short-circuited thin-film capacitor of (001)-oriented P4mm PbTiO$_3$ contacted by the RuO$_2$ planes of two SrRuO$_3$(001) electrodes, 17 cation planes thick, ending in PbO, cubic perovskite SrRuO3 strained to fit the film, abrupt single-domain model, with Sr in place of all the outermost cations at its top interface, polarized toward the top interface | TASK on r²SCAN+rVV10 geometries (remark: the same calculation in HSE06 missed its lab check; carriers spilled into the film in r2SCAN+rVV10, so barriers and fields reflect a pinned band edge, not the interface) | electron barrier (interface that the polarization points away from): 1.42 eV | electron barrier (interface that the polarization points toward): -0.26 eV | hole barrier (interface that the polarization points away from): 1.03 eV | hole barrier (interface that the polarization points toward): 2.71 eV
[In(C$_4$H$_3$O$_4$)(OH)(H$_2$O)$_4$]⁺(aq), octahedral, singlet, ligand bound by 1 carboxyl O, protonated at carboxyl O; ligand, in any protonation state: maleate | ωB97M-V/SMD//B3LYP-D4 with no outer waters | Wiberg bond order from In to the ligand's carboxyl O: 0.37 | Wiberg bond order from In to hydroxide: 0.61 | lowest Wiberg bond order from In to water: 0.27 | highest Wiberg bond order from In to water: 0.30
4H-carborundum (space group P6$_3$mc, No. 186), cadmium atom occupying a carbon lattice site, lattice site of multiplicity 2 and Wyckoff letter b, bonded to 4 Si, bond lengths averaging 1.88 Å | HSE06 (remark: a further charge may be stable; a charge may not be stable) | lowest stable charge: -2 e
adsorbed CCHCO on Ni(111) | rev-vdW-DF2 (remark: this method missed its lab check) | formation energy (against CH4(g), H2O(g) and H2(g)): 4.24 eV
cubic vanadium metal (space group Im$\bar{3}$m, No. 229) | r²SCAN+rVV10 | cohesive energy: 4.91 eV/atom; vs experiment: cohesive energy = 123 kcal/mol (bcc, heat of sublimation)
amorphous InGaZnO4, O atom (bonded to 3 In and 1 Ga at 1.99 to 2.35 Å), defect-free, quenched sample 7 | HSE06 on r²SCAN geometries (remark: such values missed their lab check; a learned potential made the glass) | quadrupole coupling C_Q of ¹⁷O: 3.65 MHz
alpha-aluminum(III) oxide (space group R$\bar{3}$c, No. 167), silicon atom occupying an aluminum lattice site, -1 charge state, excluding phonon scattering by free carriers, isotropic average | PBEsol (partly with r²SCAN force constants) + T-matrix and Boltzmann transport (remark: the same calculation in r2SCAN missed its lab check on dopants that give free carriers; the defect's scattering is probably a little low; rough, as a distortion around the defect is nearly unstable) | lattice thermal conductivity at 300 K (1e17 defects/cm³): 36.4 W/(m K) | lattice thermal conductivity at 300 K (1e18 defects/cm³): 36.0 W/(m K) | lattice thermal conductivity at 300 K (1e19 defects/cm³): 33.3 W/(m K) | lattice thermal conductivity at 300 K (1e20 defects/cm³): 23.1 W/(m K) | lattice thermal conductivity at 300 K (1e21 defects/cm³): 9.16 W/(m K)
a-SiO$_2$ (4.1 OH/nm²), reaction [C2H3O2]* + MoCl5 → Cl* + [C2H3O2]MoCl4 at a full inhibitor layer of acetic acid (bound by AcOH + OH* → C2H3O2* + H2O; 3.4 per nm²), less one molecule per cell,, A = 1.45 nm² per cell | optB88-vdW//r²SCAN+rVV10 (remark: not checked against measurements; one patch of a glass that a learned potential made; the slab has a lower form) | reaction energy (from the separated reactants to the adsorbed products): -0.97 eV | reaction energy (from the separated reactants to the separated products): 0.04 eV